Calculated properties

At the DFT (PBEsol) level, Mo9Pd2Pt (space group C2/m) shows a net magnetization of 0.00 μB/atom. At the DFT (r2SCAN) level, CsRb2Cu3(AsO4)2 (space group R-3m) shows a net magnetization of 0.00 μB/atom. At the DFT (r2SCAN) level, Y2ScPtC (space group Cmcm) (remark: the magnetic order is undecided) shows a net magnetization of 0.08 μB/atom. At the DFT (r2SCAN) level, Ti3Ge2Si2Se (space group I-4m2) shows a net magnetization of 0.00 μB/atom. According to DFT (r2SCAN), CaAu₃Ta₉Nb₂O₃₀ (space group R3) has a net magnetization of 0.00 μB/atom. According to DFT (r2SCAN), RbNaSi₄O₉ (space group R3) has a net magnetization of 0.00 μB/atom. At the DFT (r2SCAN) level, NaGa₂Hf₂N₅ (space group P3m1) shows a net magnetization of 0.00 μB/atom. At the DFT (r2SCAN) level, Sc₃RhO₆ (space group R3̄) shows a net magnetization of 0.00 μB/atom. According to DFT (r2SCAN), Zr₃Ni₆Be₂ (space group Im3̄m) has a net magnetization of 0.00 μB/atom. At the DFT (r2SCAN) level, BaLaSiO₃N (space group Pnma) shows a net magnetization of 0.00 μB/atom. According to r2SCAN+rVV10, YHfZrO₅Cl (space group P2₁/c) has a net magnetization of 0.00 μB/atom. According to DFT (r2SCAN), Al4CO4 (space group Cc) has a net magnetization of 0.00 μB/atom. According to DFT (r2SCAN), Ta₅W₅Au₄ (space group Cmmm) has a net magnetization of 0.00 μB/atom. At the r2SCAN+rVV10 level, HfGa31Sb32 (space group P-43m) (remark: the magnetic order is undecided) shows a net magnetization of 0.01 μB/atom. According to vdW-DF3-opt2, BiSe (space group I4/mmm) has a net magnetization of 0.00 μB/atom. At the r2SCAN+rVV10 level, antiperovskite La₃PbC shows a net magnetization of 0.00 μB/atom. According to DFT (r2SCAN), Y4C5 (space group Pbam) has a net magnetization of 0.00 μB/atom. According to hybrid DFT (HSE06), AlCrO3 (space group C2/c) has a net magnetization of 0.00 μB/atom. At the hybrid DFT (HSE06) level, Zn₄ReN₅ (space group I4̄) shows a net magnetization of 0.00 μB/atom. At the DFT (r2SCAN) level, Sc8C5F3 (space group P-4m2) shows a net magnetization of 0.00 μB/atom. According to DFT (r2SCAN), Mo₈Si₁₅As (space group P4mm) has a net magnetization of 0.00 μB/atom. According to r2SCAN+rVV10, Cs₃Al₁₂O₄N₁₀ (space group P4̄2m) has a net magnetization of 0.02 μB/atom. At the r2SCAN+U level, CuMn₂AlO₆ (space group P1) shows a net magnetization of 0.20 μB/atom. According to DFT (r2SCAN), Ta₇MoN₈ (space group P6̄2m) has a net magnetization of 0.00 μB/atom. At the DFT (r2SCAN) level, VReSi₄ (space group Cmmm) shows a net magnetization of 0.00 μB/atom. At the r2SCAN+rVV10 level, (H3O)6Sn2SbCl18·24H2O (space group P-1) (remark: the magnetic order is undecided) shows a net magnetization of 0.01 μB/atom. According to r2SCAN+rVV10, Ga₄SnSe₇ (space group Pc) has a net magnetization of 0.00 μB/atom. At the r2SCAN+rVV10 level, Sr₃Pd₂B₂ON₂ (space group I4/mmm) shows a net magnetization of 0.00 μB/atom. According to DFT (r2SCAN), Cu₂W₄O₁₃ (space group P1̄) has a net magnetization of 0.00 μB/atom. At the r2SCAN+U+rVV10 level, MnC2O4·2H2O (space group C2/c) shows a net magnetization of 0.00 μB/atom. At the r2SCAN+U level, Pb₂NiF₆ (space group I4/mmm) shows a net magnetization of 0.00 μB/atom. According to r2SCAN+D4, Bi₂Ge₃Se₆ (space group R3m) has a net magnetization of 0.00 μB/atom.